DFT results

ScTlGeBr6 [P312], (11-20) surface, 10.5 Å film by r²SCAN -> surface energy 0.16 J/m²
hexagonal La2Pd2SiAs (11-20) [P-6m2, #187], 4.3 Å thick by PBEsol -> surface energy 1.32 J/m²